{"compound": "WV3C4", "space_group": "Pmm2, orthorhombic", "method": "r²SCAN+SOC", "D(E) averaged from about 0.2 eV below to about 0.2 eV above E_F [states/eV per atom]": 0.847}
{"compound": "Cu2SnSb", "space_group": "R3m, rhombohedral", "system": "same cell size and shape as Au2SnSb", "method": "HISS", "remark": "doubtful: a control may not isolate what it is meant to, or may not be quite as described", "D(E) averaged from about 0.2 eV below to about 0.2 eV above E_F [states/eV per atom]": 0.348, "mean carrier speed at the Fermi energy [10⁵ m/s]": 8.101}